Calculated properties

According to DFT-PBE, 8H-CSi in P63mc, #186 has a lattice constant a of 3.095 Å, a lattice constant c of 20.24 Å, a density of 3.171 g/cm³, a mean distance to the nearest neighbour of 1.895 Å, a shortest distance from Si to its first shell of neighbours of 1.895 Å and a longest distance from Si to its first shell of neighbours of 1.903 Å. Experiment gives CSi (P63mc) a = 3.079, c = 20.147 Å (8H, 300 K). Experiment gives CSi (alpha, P63mc) a density of 3.15 g/cm³ (single crystal, whisker, from specific gravity).
According to DFT-PBEsol, GaMn6Sn in P-6m2, #187 (-1.6% uniaxial strain along [0001]) has a lattice constant a of 5.252 Å, a lattice constant c of 4.101 Å, a density of 8.782 g/cm³, a mean distance to the nearest neighbour of 2.459 Å, a shortest distance from Ga to its first shell of neighbours of 2.580 Å and a longest distance from Ga to its first shell of neighbours of 2.631 Å.